Computed values

initially bare α-Al2O3(1-102), after replacing 1.6 O per nm² by S, periodic surface cell, 1.22 nm² in area by RPBE//r²SCAN+rVV10 => surface-modification-induced change in vacuum level relative to the electrostatic potential at the slab center 0.71 eV